Calculated properties

- a free-standing (010) film of 6 cation layers cut from monoclinic (P21/c) ZrO2, in-plane lattice relaxed, with areas as cut, bare: r²SCAN+rVV10 (remark: not checked against measurements; the k-mesh can miss a band edge) electron affinity (from the bulk band edge, mean of both faces) 3.92 eV
- a free-standing (110) film of 6 cation layers cut from non-polar orthorhombic (Pbcn) HfO2, indexed on a 4.9 × 5.7 × 5.2 Å cell, bare: r²SCAN+rVV10 (remark: not checked against measurements; the k-mesh can miss a band edge) electron affinity (from the bulk band edge, mean of both faces) 1.67 eV
- free-standing Hf0.5Zr0.5O2 slab (parent phase: monoclinic P21/c, orientation: (100), cation layers: 6), Hf and Zr in alternate planes, with 1 HCl taken up on each face per 27 Å² cell: r²SCAN+rVV10 (remark: not checked against measurements; sensitive to the arrangement of H; the k-mesh can miss a band edge) electron affinity (from the bulk band edge, face with the higher vacuum level) 4.45 eV, electron affinity (from the bulk band edge, face with the lower vacuum level) 4.41 eV